compound  symmetry  case  functional  hole effective mass mh* harmonically averaged over directions [m₀]  elastic strain energy [meV per atom]  mean in-plane stress (negative in compression) [GPa]
Cd₄MgS₆Zn  P3m1  +2.4% biaxial strain in the (10-10) plane, other dimensions held  r²SCAN  0.530  10.76  3.099